Calculated properties

r²SCAN ΔSCF on HSE06 geometries gives the mean line of the regular O atoms inside the amorphous SiO2 in a stack of SiO2 on 3C-SiC(001) (remark: one small model of the interface) a core-level O 1s binding energy (from the valence band maximum of 3C-SiC, calibrated to one measured line) of 531.18 eV.

PBEsol ΔSCF on r²SCAN geometries predicts that an O atom (bonded to 3 Al at 1.77 to 2.11 Å; 2.1 Å from the defect's centre; 3.4 Å into the amorphous Al2O3 from the electrode's outer plane) at an O vacancy (2.0 Å into the amorphous Al2O3 from the electrode's outer plane) in a stack of TaN(001)/a-Al2O3/TaN(001) stack with 4.8 extra O atoms per nm² (remark: atoms' shifts narrowly missed their lab check; one small model of the interface; the stack has a lower, rebuilt form; includes a wider rearrangement of the stack) has a core-level O 1s binding-energy shift (relative to the same atom without the defect) of 0.35 eV, an initial-state part of the O 1s shift (relative to the same atom without the defect) of 0.53 eV and a final-state (screening) part of the O 1s shift (relative to the same atom without the defect) of -0.18 eV.